When the reaction BH3 → BH2* + H* (dissociative adsorption) on clean tantalum (110) surface (1.23 nm² surface cell) is calculated with r2SCAN+rVV10, the Bader charge on the reacting Ta atom in the transition state is 0.29 e, the Bader charge on the reacting B atom in the transition state is 0.46 e and the Bader charge on the reacting H atom in the transition state is -0.48 e.